Computed values

Formula, Space group, Case, Functional, Result, experiment
β-TaNO, -, "substitutional Ga impurity at the Ta site (GaTa), site fraction 1/8", GW (G0W0@r2SCAN), calculated largest energy gap near the Fermi level 1.103 eV; calculated occupied-unoccupied gap 0.589 eV, undoped TaNO (P21/c): band gap 2.5 eV
tetragonal AlNbC, #129, -, r2SCAN, mean density of states in a window of roughly ±0.4 eV centred on E_F 0.441 states/eV per atom, -